B3LYP-D4/C-PCM with no outer waters predicts that the aqueous species MnCl₃(H₂O)₂⁻ (trigonal bipyramidal, sextet) has a shortest bond length from Mn to Cl of 2.396 Å, a longest bond length from Mn to Cl of 2.421 Å and a bond length from Mn to water of 2.311 Å.